| Crystal | Symmetry | System | Method | Strain normal to the (110) plane [%] |
|---|---|---|---|---|
| chalcopyrite beryllium silicon nitride | I$\bar{4}$2d | +2% biaxial strain in the (110) plane | r2SCAN | -0.674 |
| phi-AgIn$_2$ | - | -3% biaxial strain in the (110) plane | r2SCAN | 4.303 |
| MgGeN$_2$ (magnesium germanium nitride) | I$\bar{4}$2d | -1.2% biaxial strain in the (110) plane | r2SCAN | 0.910 |
| MgAg$_2$Cu | I4/mmm | +1.2% biaxial strain in the (110) plane | r2SCAN | -1.094 |
| BaAu2GaGe | I-4m2 | -1.5% biaxial strain in the (110) plane | r2SCAN | 2.179 |
| BaSiN$_2$ | I$\bar{4}$2d | +1.6% biaxial strain in the (110) plane | r2SCAN | -1.894 |
| Nb$_2$Co | I4/mcm | +3% biaxial strain in the (110) plane | r2SCAN | -3.698 |
| tetragonal SrC2 | I4/mmm | -2.4% biaxial strain in the (110) plane | HSE06 | 0.945 |